DFT results

Compound  Space group  System  Theory  Remark  Surface energy [J/m²]  observed
L10 FeNi  P4/mmm  (110) surface, 8.7 Å film  MEAM (force field)  -  2.09  -
trigonal Si$_2$CGe  P3m1, No. 156  (11$\bar{2}$0)-oriented surface, 5.2 Å thick  PET-OMAD-S (machine-learned potential)  -  0.74  -
trigonal ZnSnN$_2$  P3m1, No. 156  (11$\bar{2}$0)-oriented surface, 6.8 Å thick  r2SCAN  doubtful: it includes the strain energy of another functional's geometry  1.35  -
L12 TiPd$_3$  -  (111)-oriented surface, 8.9 Å thick  MACE-MPA-0 (machine-learned potential)  -  1.50  -
Cs2CaZnBr6  Fm-3m  (110) surface, 15.7 Å film  PET-OMat-S (machine-learned potential)  -  0.16  -
LiSbSe2  Cm  (010) surface, 8.4 Å film  PBE  doubtful: it includes the strain energy of another functional's geometry  0.17  -
In  I4/mmm  (100) surface, 11.5 Å film  PET-OMat-S (machine-learned potential)  doubtful  0.40  In (I4/mmm): mean surface energy 0.674 J/m² (high temperature, near melting point)
CuO  P42/mmc  (101) surface, 7.7 Å film  RPBE  doubtful: it includes the strain energy of another functional's geometry  0.40  -
rhombohedral Fe$_2$O$_3$  R$\bar{3}$c, No. 167  (0001)-oriented surface, 8.8 Å thick  MACE-MPA-0 (machine-learned potential)  -  0.92  Fe2O3 (haematite, R-3c): mean surface energy 1.357 J/m² (surface free energy in vacuo)
trigonal Cd$_2$SeTe  P3m1, No. 156  (11$\bar{2}$0)-oriented surface, 9.1 Å thick  PBE  -  0.17  -
tetragonal LiGe  I4$_1$/amd, No. 141  (001)-oriented surface, 5.7 Å thick  PBEsol  -  0.52  -
Pd  -  (110)-oriented surface, 4.2 Å thick  EAM (force field)  -  1.48  Pd (fcc, Fm-3m): mean surface energy 2.1 J/m²